First-principles data

At the r2SCAN+rVV10 level, LuPS4 [P-1] shows a formation energy relative to the convex hull of 0.0 meV/atom, an E_coh per atom of 4.57 eV per atom and a calculated density of 4.03 g/cm³.

At the r2SCAN+rVV10 level, sulvanite-type copper vanadium telluride shows a formation energy relative to the convex hull of 0.0 meV/atom, an E_coh per atom of 3.69 eV per atom, a calculated density of 6.25 g/cm³ and a ΔHf (incl. SOC) of -0.269 eV per atom.